Calculated properties

[HSE] cubic GaP, vacancy-tellurium pair (v_Ga–Te_P), charge +1, spin 3/2, about C3v symmetry, nucleus: Ga with 3 P at 2.34 to 2.35 Å and 1 Te at 2.68 Å, 4.58 Å from the atom with the most spin, mean of 3 alike (remark: the ground state is unsure; the isotropic part lacks core polarization): ⁶⁹Ga isotropic hyperfine coupling = 3.81 MHz, ⁶⁹Ga anisotropic hyperfine parameter b (A∥ = a + 2b) = 2.53 MHz